Calculated properties

compound	space group	case	functional	volume [Å³/atom]
MgCuPdZn	F-43m	-	DFT (PBEsol)	14.1
Ca₂ZnO₃	P2₁/m, monoclinic	-	rigid-ion Morse (force field)	12.1
Ta₂RuN	P6̄m2, hexagonal	-	BLYP	14.3
Zn₃CdS₄	P6₃mc, hexagonal	-	PET-OMat-S (machine-learned potential)	21.6
Sc2PSe	P4/mmm	-	TM	19.2
ScLiS2	P3m1	-	HISS+SOC	19.4
CsKTlTaSe4	I222	-	B3PW91	36.6
chalcopyrite CuGaTe2	I-42d	-1.5% uniaxial strain along [110]	r2SCAN meta-GGA	27.1
V₅RhZn₂	P4̄m2, tetragonal	-	DFT (PBEsol)	13.0
Al₆P₅As	C222, orthorhombic	+0.8% axial strain in the [010] direction	PET-MAD-S 1.6 (machine-learned potential)	21.0
Sr₂Mg₂PdPtSi₄	C222, orthorhombic	-	r2SCAN meta-GGA	19.6
CdYAsSe	R3m, rhombohedral	-	TPSS	32.1
Ta₂WZn	P4/mmm, tetragonal	-	N12	16.2
GaAl2BAs4	P3m1	-	DFT-LDA	20.1
Pb₂HgS₃	C2/m, monoclinic	-	AM05	24.8
NbWSbP	Imm2	-	TM	17.5